DFT results

PBE+D3(BJ) predicts that a freestanding sheet of 2H-LaBr2 in P63/mmc, no. 194 (1 layer) has a vacuum work function of 4.0 eV.
DFT (PBEsol) gives the (0001) surface of Ag3Cd in P63/mmc (4.8 Å film) a DOS near E_F (about ±0.2 eV) of 0.357 states/eV per atom.
r²SCAN+rVV10 gives a sheet of SnPtSe4 (under -2% of biaxial strain in its plane) an E_vac − E_CBM of 4.7 eV.
PET-MAD-S 1.6 (machine-learned potential) predicts that Cs2Pb2Cl5F in Amm2, no. 38 has a highest Γ-point phonon frequency of the simulation cell of 317.4 cm^-1 and a mixing energy relative to CsPbF3 and CsPbCl3 in the Amm2 structure of -1.689 meV/atom.